Calculated properties

[DD-r2SCAN] zinc-blende aluminium arsenide, Be–vacancy complex (Be_Al–V_As), global-minimum configuration found for each charge state (remark: not checked against measurements): relaxation volume (charge +2, Fermi level at the valence band top) = 6.6 Å³, relaxation volume (charge +2, Fermi level at the conduction band bottom) = 0.8 Å³, slope of the formation energy with tensile biaxial strain in the (001) plane (charge +2, Fermi level at the valence band top) = -34 meV/%, slope of the formation energy with tensile strain under uniaxial stress along [110] (charge +2, Fermi level at the valence band top, minimum over orientations) = -21 meV/%, slope of the formation energy with tensile strain under uniaxial stress along [110] (charge +2, Fermi level at the valence band top, maximum over orientations) = -12 meV/%
[DD-r2SCAN] α-quartz germanium oxide (P3121, No. 152), S–vacancy complex (S_O–V_O), at the global minimum of its migration energy profile (remark: a rival form or path lies close; depends on the cell's size; not checked against measurements): relaxation volume (charge +2, Fermi level at the valence band top) = -7.6 Å³, relaxation volume (charge +2, Fermi level at the conduction band bottom) = 7.6 Å³
[DFT-HSE06] polar orthorhombic hafnium dioxide (Pca21, No. 29), Sc–H complex (Sc_Hf–H_i), global-minimum configuration found for each charge state (remark: not checked against measurements): relaxation volume (charge 0) = 1.6 Å³, slope of the formation energy with tensile biaxial strain in the (001) plane (charge 0) = -16 meV/%, slope of the formation energy with tensile strain under uniaxial stress along [100] (charge 0) = -5 meV/%
[DFT-HSE06] hexagonal La2O3 (P-3m1), Si on La's site next to Si on La's site, in its lowest form at each charge (remark: not checked against measurements): relaxation volume (charge 0) = -5.0 Å³, slope of the formation energy with tensile biaxial strain in the (001) plane (charge 0) = 283 meV/%, slope of the formation energy with tensile strain under uniaxial stress along [100] (charge 0, minimum over orientations) = -1 meV/%, slope of the formation energy with tensile strain under uniaxial stress along [100] (charge 0, maximum over orientations) = 84 meV/%